Simulation summary

1. Zr3Ru3Ge2B [P-62m]: DFT-r2SCAN mean Bader charge (Zr) 1.63 e, mean Bader charge (Ru) -0.67 e, mean Bader charge (Ge) -1.16 e, mean Bader charge (B) -0.55 e